Simulation summary

- tetragonal MoW2VSi8 in P4/mmm, silicon-site antimony (Sb_{Si}) (next to 5 Si, 4 V and 1 W), sublattice concentration 1/32: DFT (r2SCAN) lattice constant a 3.202 Å, lattice constant c 15.67 Å, mean distance from the doped site to its 10 nearest neighbours 2.673 Å, change in volume per atom 1.468 %
- C40 chromium disilicide, silicon-site iridium (Ir_{Si}), sublattice concentration 1/18: DFT (r2SCAN) lattice constant a 4.421 Å, lattice constant c 6.283 Å, mean distance from the doped site to its 10 nearest neighbours 2.539 Å, change in volume per atom 2.013 %